First-principles data

trigonal KNiRuBr6 (P312, no. 149); r²SCAN+U+rVV10; energy offset ΔE to the next same-spin valence band 0.02 eV
Rb2TlRuCl6 (I4/m); r²SCAN+rVV10; energy offset ΔE to the next same-spin valence band 0.00 eV
KCo2ScF8 (C2/m); r²SCAN+U; energy offset ΔE to the next same-spin valence band 0.15 eV
triclinic AgClF2 (P-1, no. 2); r²SCAN+rVV10; energy offset ΔE to the next same-spin valence band 0.02 eV
monoclinic Ca2ZrVO6 (C2/m, no. 12); r²SCAN+U; energy offset ΔE to the next same-spin valence band 1.36 eV
monoclinic KYCoBr6 (C2, no. 5); r²SCAN+U+rVV10; energy offset ΔE to the next same-spin valence band 0.01 eV
tetragonal Fr4NpF10 (I4/m, no. 87); r2SCAN meta-GGA; energy offset ΔE to the next same-spin valence band 0.00 eV; energy distance to the opposite-spin VBM 0.02 eV
CsEuW2O8 (C2/c); r2SCAN meta-GGA; energy offset ΔE to the next same-spin valence band 0.04 eV